Relaxed structures from a DFT study of a Ga vacancy near the interface of SiO2 on GaN(1-100)

They can include metastable forms and reference structures, such as a clean host or a free molecule. Learned potentials proposed many of the starting structures, and made any amorphous part.

A periodic cell (Ga159H8N160O140Si70, charge +1), relaxed in HSE06:
537
Lattice="12.7344 10.3688 0 -12.7344 10.3688 0 -0.7418 0.9081 25.2844" pbc="T T T"
N -1.836 4.704 0.418
N -1.836 15.072 0.417
Ga -1.824 2.731 0.592
N 4.577 4.839 0.633
Ga 1.399 8.042 0.6
N 10.857 9.893 0.649
N -11.266 10.041 0.604
N 1.471 10.034 0.598
Ga -1.821 13.099 0.591
N 4.58 15.207 0.63
Ga -1.797 18.311 0.648
Ga 1.401 18.422 0.6
Ga 1.408 2.797 0.687
N -5.017 4.612 0.699
N 1.401 4.749 0.672
Ga -1.797 7.934 0.651
Ga -4.994 8.018 0.696
Ga 7.74 8.023 0.694
N -1.877 9.891 0.651
Ga 1.426 13.167 0.659
N -5.018 14.979 0.701
N 1.407 15.12 0.657
Ga -8.179 8.059 0.802
Ga 4.555 8.058 0.803
N -8.108 10.014 0.83
N 4.628 10.012 0.827
Ga 4.605 13.25 0.796
Ga -8.14 13.252 0.803
N -5.032 9.989 0.911
N 7.703 9.99 0.906
Ga -5.003 13.068 0.941
Ga 7.738 13.068 0.938
Ga -0.241 15.805 1.443
Ga -0.21 0.245 1.494
Ga -3.392 5.362 1.539
Ga -0.249 5.422 1.466
Ga -0.204 10.603 1.487
N -0.202 12.558 1.549
Ga -3.397 15.741 1.526
N -0.219 2.193 1.575
Ga -6.559 5.427 1.648
Ga 6.171 5.43 1.649
Ga 2.971 5.482 1.594
N -3.388 7.311 1.625
N -0.18 7.374 1.585
Ga 2.977 15.854 1.588
N -3.387 17.685 1.626
N -0.179 17.752 1.585
N -6.572 7.371 1.687
N 2.924 7.423 1.673
N 6.164 7.372 1.688
Ga -3.382 10.577 1.723
Ga 9.352 10.587 1.719
Ga -9.744 10.654 1.69
Ga 2.993 10.651 1.685
N -3.321 12.527 1.736
N 9.409 12.529 1.724
N -9.748 12.604 1.686
N 2.99 12.604 1.676
N 2.923 17.794 1.673
Ga -6.585 10.636 1.837
Ga 6.152 10.639 1.833
N -6.617 12.576 1.835
N 6.119 12.577 1.831
N -0.227 4.789 3.349
N -0.215 15.165 3.333
Ga -0.222 2.825 3.414
N -3.383 4.778 3.416
N 2.976 4.812 3.435
Ga -0.192 7.993 3.417
N -0.193 9.959 3.368
Ga -0.163 13.216 3.369
N -3.392 15.157 3.413
N 2.974 15.183 3.432
Ga -0.192 18.39 3.415
N -0.203 20.349 3.375
Ga -3.359 2.825 3.518
Ga 2.967 2.856 3.502
Ga -9.787 8.032 3.498
Ga -6.574 8 3.522
Ga -3.386 7.958 3.46
Ga 2.946 8.025 3.498
Ga 6.158 8.006 3.521
Ga 9.348 7.985 3.458
N -3.386 9.919 3.525
N 9.354 9.937 3.524
N -9.766 9.987 3.5
N 2.972 9.985 3.496
Ga -3.405 13.224 3.523
Ga 2.987 13.227 3.489
N -6.578 15.175 3.495
N 6.155 15.172 3.491
N -6.584 9.952 3.612
N 6.152 9.954 3.608
Ga -6.596 13.227 3.602
Ga 6.156 13.224 3.603
N -1.76 12.476 4.179
Ga -1.786 5.417 4.343
Ga 1.355 5.424 4.338
Ga -1.782 15.809 4.275
Ga 1.362 15.817 4.33
N -1.77 2.184 4.411
N 1.359 2.211 4.38
Ga -4.964 5.418 4.388
Ga 4.547 5.447 4.4
N -8.193 7.391 4.425
N -4.971 7.363 4.42
N -1.773 7.372 4.386
N 1.363 7.376 4.411
N 4.543 7.391 4.425
N 7.766 7.378 4.421
Ga -1.762 10.535 4.371
Ga -11.378 10.625 4.37
Ga 1.36 10.611 4.364
Ga 10.966 10.597 4.38
N 1.368 12.576 4.366
N 7.779 12.561 4.447
Ga -4.971 15.812 4.388
Ga 4.553 15.815 4.397
N -1.773 17.753 4.379
N 1.359 17.76 4.412
Ga -8.194 10.618 4.458
Ga -4.964 10.59 4.453
Ga 4.544 10.618 4.455
Ga 7.772 10.603 4.451
N -8.197 12.574 4.46
N -4.964 12.559 4.451
N 4.542 12.574 4.455
Ga -1.793 2.832 6.236
Ga 1.36 2.837 6.219
N -4.972 4.788 6.232
N -1.797 4.79 6.199
N 1.364 4.794 6.193
N 4.557 4.798 6.239
Ga -1.778 7.988 6.232
Ga 1.378 8.005 6.245
N -11.366 9.981 6.212
N -1.783 9.97 6.22
N 1.373 9.963 6.204
N 10.952 9.964 6.222
Ga -5.014 13.227 6.248
Ga 1.397 13.23 6.178
N -4.98 15.163 6.23
N 1.368 15.169 6.184
N 4.56 15.167 6.236
N -1.799 15.415 6.186
Ga -1.777 18.381 6.233
Ga 1.378 18.399 6.247
Ga -8.187 8.02 6.266
Ga -4.981 7.997 6.256
Ga 4.546 8.021 6.266
Ga 7.753 8.022 6.257
N -8.189 9.971 6.275
N -4.979 9.952 6.273
N 4.546 9.972 6.272
N 7.76 9.969 6.275
Ga -8.195 13.214 6.274
Ga 4.562 13.214 6.269
Ga 7.769 13.202 6.27
Ga -0.216 5.424 7.148
Ga 2.949 5.432 7.141
N -9.788 12.567 7.15
N 2.952 12.567 7.141
Ga 2.963 15.808 7.139
N -0.216 2.195 7.156
Ga -3.378 5.418 7.154
Ga 6.15 5.435 7.158
N -6.588 7.377 7.168
N -3.369 7.376 7.157
N -0.198 7.382 7.203
N 2.955 7.385 7.202
N 6.148 7.382 7.167
Ga -3.371 10.547 7.161
Ga -0.202 10.547 7.158
Ga -9.787 10.613 7.165
Ga -6.587 10.603 7.164
Ga 2.948 10.607 7.159
Ga 6.15 10.61 7.162
Ga 9.365 10.609 7.157
N -6.584 12.566 7.17
N 6.163 12.567 7.163
N 9.358 12.565 7.181
Ga -3.426 15.806 7.185
Ga -0.17 15.815 7.172
Ga 6.166 15.795 7.152
N -3.374 17.753 7.161
N -0.191 17.761 7.207
N 2.953 17.757 7.2
Ga -0.207 20.978 7.158
N -3.594 12.477 7.323
N -0.034 12.486 7.257
Ga -0.225 2.836 8.983
N -3.383 4.786 8.996
N -0.221 4.795 8.99
N 2.954 4.795 8.971
Ga -6.593 8.014 9.008
Ga -3.365 8.001 8.997
Ga 6.14 8.02 9.008
N -9.78 9.972 8.991
N -6.589 9.966 8.984
N -3.381 9.959 8.998
N -0.21 9.953 8.996
N 2.951 9.972 8.987
N 6.143 9.968 8.982
N 9.353 9.978 8.989
Ga -9.778 13.206 8.973
Ga -6.576 13.21 9.002
Ga -0.245 13.231 9.029
Ga 2.958 13.207 8.967
Ga 6.163 13.21 8.993
Ga 9.342 13.204 9.021
N -6.564 15.164 8.994
N -3.383 15.16 9.009
N -0.226 15.17 8.996
N 2.95 15.165 8.967
N 6.167 15.162 8.99
Ga -3.366 18.397 8.996
N -0.206 20.34 8.991
Ga -0.18 8.002 9.065
Ga 2.955 8.024 9.059
Ga -3.399 13.227 9.097
Ga -0.178 18.397 9.066
Ga 2.956 18.397 9.059
N -1.802 2.204 9.94
N 1.367 2.18 9.863
Ga -4.968 5.402 9.938
Ga 4.554 5.441 9.88
Ga 1.37 5.452 9.911
N -4.973 7.356 9.862
N 7.764 7.362 9.861
Ga -11.356 10.584 9.939
Ga -8.186 10.593 9.911
Ga -5 10.618 9.881
Ga -1.791 10.599 9.917
Ga 1.376 10.575 9.938
Ga 4.548 10.594 9.907
Ga 7.735 10.627 9.874
Ga 10.945 10.614 9.912
N 1.363 12.547 9.86
N -8.172 12.554 9.87
N 4.56 12.555 9.862
N 7.738 12.583 9.949
Ga 1.377 15.83 9.917
Ga 4.557 15.809 9.876
Ga -1.806 5.407 9.955
N -8.187 7.39 9.978
N -1.782 7.362 9.955
N 4.549 7.391 9.978
N -5.007 12.579 9.974
N -1.806 12.569 9.957
Ga -4.979 15.782 9.953
Ga -1.807 15.8 9.964
N -1.782 17.745 9.953
N 1.402 7.398 10.079
N 1.4 17.771 10.08
Ga 1.373 2.871 11.642
Ga -4.964 8.03 11.649
Ga 7.771 8.039 11.649
Ga 1.376 13.24 11.647
N 1.359 4.833 11.717
N 4.56 4.802 11.68
N -8.204 9.957 11.727
N -5.015 9.976 11.675
N -1.788 9.952 11.727
N 4.53 9.958 11.723
N 7.72 9.981 11.669
N 10.947 9.957 11.724
Ga -8.185 13.213 11.673
Ga 4.552 13.213 11.665
N 1.359 15.201 11.718
N 4.558 15.17 11.675
Ga -1.795 2.849 11.78
N -4.949 4.775 11.796
N -1.83 4.796 11.805
Ga -8.161 8.022 11.847
Ga -1.778 8.001 11.78
Ga 4.573 8.024 11.847
N -11.352 9.933 11.759
N 1.382 9.931 11.758
Ga -5.031 13.203 11.842
Ga -1.795 13.219 11.805
Ga 7.712 13.202 11.814
N -4.95 15.145 11.805
N -1.83 15.167 11.806
Ga -1.777 18.381 11.78
Ga 1.411 8.01 12.02
Ga 1.412 18.384 12.023
N -9.788 12.594 12.519
N 2.949 12.592 12.515
N -0.167 2.148 12.613
N -6.487 7.33 12.607
N 6.249 7.332 12.606
N -3.416 7.42 12.648
Ga -3.412 10.577 12.597
Ga 9.323 10.584 12.591
N -0.164 12.514 12.617
N 9.335 12.516 12.638
N -3.415 17.794 12.647
Ga 2.981 5.41 12.657
Ga -6.604 10.541 12.669
Ga -0.203 10.543 12.696
Ga 6.132 10.545 12.663
Ga -9.776 10.615 12.719
Ga 2.96 10.612 12.716
N -6.651 12.504 12.732
N -3.4 12.513 12.652
N 6.089 12.507 12.719
Ga -6.594 15.746 12.661
Ga 6.144 15.743 12.651
Ga 2.985 15.778 12.658
Ga -0.204 20.918 12.694
Ga -3.395 5.438 12.815
Ga -0.215 5.368 12.751
Ga -0.213 15.741 12.756
Ga -3.395 15.816 12.819
N -0.243 7.323 12.907
N -0.244 17.693 12.908
N 3.1 7.368 13.101
N 3.099 17.735 13.101
H -3.37 12.775 13.637
H 9.363 12.787 13.621
Si 0.033 2.762 14.245
O -0.187 4.34 14.248
O 2.88 4.443 14.153
O -6.64 9.528 14.184
O 6.093 9.534 14.18
O -3.576 9.769 14.189
O 9.156 9.775 14.184
H -9.85 10.274 14.199
H 2.882 10.275 14.197
Si -9.848 13.228 14.163
Si 2.894 13.225 14.161
O -0.182 14.706 14.248
O -6.753 14.768 14.181
O 2.881 14.808 14.151
O 5.981 14.771 14.174
Si -6.363 7.96 14.254
Si 6.371 7.965 14.252
Si -3.52 8.176 14.256
O -0.23 9.611 14.265
Si 0.04 13.128 14.25
Si -6.989 13.201 14.339
Si 5.755 13.202 14.327
Si -3.52 18.553 14.254
O -0.228 19.983 14.263
Si -0.587 8.075 14.515
Si -0.587 18.448 14.516
O -3.281 5.042 14.591
O -3.264 15.416 14.591
O 1.502 2.296 14.778
O -8.473 12.717 14.82
O 1.509 12.661 14.778
O 4.272 12.713 14.811
O -7.526 7.07 14.937
O 5.21 7.073 14.935
Si 3.635 7.481 14.886
O -4.908 7.596 14.886
O 7.827 7.602 14.884
O -2.131 7.752 14.933
Si 3.634 17.848 14.886
O -2.132 18.129 14.934
O -1.089 1.933 15.053
O -1.085 12.302 15.056
O 6.667 12.524 15.437
O -6.083 12.52 15.451
O -9.04 8.912 15.679
O 3.697 8.914 15.68
O 2.851 6.449 15.84
O 0.16 7.387 15.758
O 2.847 16.816 15.838
O 0.157 17.756 15.758
Si -3.384 4.719 16.163
Si -3.377 15.09 16.162
O -4.843 4.142 16.509
O -4.838 14.51 16.489
Si -1.373 2.306 16.596
O -2.358 3.551 16.593
Si -1.369 12.676 16.599
O -2.351 13.923 16.596
Si -5.467 13.084 16.829
Si 7.262 13.079 16.827
O -4.485 11.867 17.146
O 8.241 11.862 17.152
O 0.026 2.729 17.264
O -3.134 5.882 17.254
Si -8.837 9.16 17.287
Si 3.899 9.162 17.288
O 0.032 13.099 17.264
O -3.138 16.25 17.257
Si 0.096 7.587 17.378
O -1.96 11.415 17.407
O 10.77 11.412 17.401
Si 0.095 17.954 17.379
Si 2.785 6.415 17.471
Si 2.783 16.781 17.469
O 0.401 9.161 17.583
O -9.942 10.288 17.643
O 2.794 10.291 17.644
O 0.398 19.527 17.586
O 1.245 6.587 17.927
O 1.243 16.953 17.926
O -9.106 7.704 17.957
O 3.629 7.707 17.958
O -7.452 9.626 18.006
O 5.283 9.628 18.009
O 6.288 13.333 18.071
O -6.422 13.352 18.084
O 3.415 15.463 18.147
O 3.418 5.098 18.151
O -1.254 7.286 18.185
Si -3.372 11.457 18.197
Si 9.361 11.457 18.197
O -1.255 17.651 18.186
Si -11.293 9.987 18.482
Si 1.442 9.989 18.481
Si -2.62 6.548 18.626
Si -2.621 16.916 18.628
Si 0.436 2.507 18.809
O -3.703 10.034 18.797
O 9.035 10.035 18.802
Si 0.436 12.877 18.809
O 1.651 3.463 19.115
O -3.791 7.527 19.143
O -11.919 11.337 19.057
O 0.816 11.337 19.057
O 1.648 13.834 19.122
O -3.791 17.895 19.146
Si 3.106 4.031 19.338
O -3.314 12.608 19.333
O 9.424 12.611 19.329
Si 3.102 14.405 19.342
O -8.575 13.191 19.383
O 4.154 13.196 19.4
Si -6.993 12.941 19.526
Si 5.736 12.94 19.526
Si -7.103 9.859 19.599
Si 5.63 9.857 19.603
O 1.845 9.014 19.677
O 1.846 19.381 19.679
O -0.776 2.939 19.763
Si -4.179 8.916 19.84
Si 8.557 8.917 19.843
O -6.688 11.399 19.83
O 6.036 11.398 19.841
O -0.78 13.308 19.758
O -2.302 5.614 19.934
O -2.305 15.979 19.935
O -5.792 8.997 20.046
O 6.944 8.999 20.048
Si -2.131 2.401 20.428
Si -2.131 12.766 20.428
O -8.418 9.582 20.524
O 4.316 9.568 20.527
O 6.396 13.795 20.74
O 3.131 4.686 20.805
Si -9.811 8.794 20.839
Si 2.922 8.781 20.835
O -6.349 13.79 20.752
O 3.119 15.074 20.802
O 3.32 7.24 20.914
O 3.33 17.625 20.93
O -1.831 11.288 20.967
O 10.898 11.292 20.971
O -4.566 5.334 21.162
O 5.483 5.826 21.232
O -3.311 9.116 21.211
O 9.426 9.113 21.213
O -4.568 15.695 21.165
O 5.482 16.193 21.227
Si -2.966 5.087 21.322
Si -2.968 15.45 21.322
O -2.636 3.508 21.482
Si 3.884 5.892 21.526
O -2.635 13.872 21.484
Si -6.043 15.159 21.546
Si 6.695 15.162 21.541
Si 3.885 16.268 21.527
O -0.677 8.988 21.779
Si -2.018 9.917 21.793
O -0.673 19.366 21.779
Si -2.018 20.288 21.794
O 2.063 9.149 22.143
O -10.669 9.171 22.144
O -2.387 5.766 22.711
O -2.389 16.132 22.71
Si 0.585 9.286 22.787
Si 0.587 19.669 22.789
O 3.49 5.797 23.106
O -12.416 10.883 23.123
O 0.321 10.871 23.116
O 3.493 16.165 23.108
O -6.03 15.05 23.172
O 6.707 15.055 23.167
O -2.204 10.425 23.312
O 10.529 10.42 23.315
O -4.517 11.037 23.836
O 8.218 11.046 23.833
O 2.639 11.254 23.848
O -7.299 11.079 23.898
O 5.436 11.072 23.893
O -10.099 11.271 23.854
O -4.459 6.612 23.958
O -4.46 16.978 23.961
Si -2.853 6.466 24.102
O -7.098 6.824 24.14
O 5.634 6.821 24.143
Si -2.855 16.834 24.1
O 0.555 8.429 24.152
O 0.558 18.808 24.152
Si -5.83 5.858 24.251
Si -2.985 11.401 24.289
Si 9.751 11.405 24.287
Si -11.633 11.666 24.263
Si 1.107 11.653 24.255
Si -5.833 16.225 24.252
O -2.637 2.597 24.371
O 0.795 2.858 24.372
Si 4.042 6.622 24.367
O -2.288 7.921 24.377
O -2.644 12.964 24.374
O 0.803 13.216 24.353
Si 4.046 16.993 24.366
O -2.285 18.285 24.38
O -9.254 8.099 24.526
O 3.48 8.098 24.526
H -5.696 8.74 24.466
H 7.045 8.732 24.466
Si 6.866 11.541 24.546
Si -8.697 11.676 24.506
Si 4.038 11.669 24.5
O 4.08 13.261 24.544
Si -5.866 11.538 24.551
O -8.642 13.267 24.552
O -5.758 13.109 24.67
O 6.955 13.112 24.663
H 0.691 5.992 24.991
H 0.704 16.369 24.978
